DFT results

We ran SevenNet-0 (machine-learned potential) on hexagonal InS2Ta (space group P-6m2, no. 187) and found that its mean atomic volume is 22 Å^3/atom.
We ran GGA-PBE on tetragonal platinum dialuminide (PtAl2) (space group I4/mmm, no. 139) (-3% biaxial strain in the (001) plane) and found that its lattice strain Δd/d0 of the (001) planes is 1.783 %.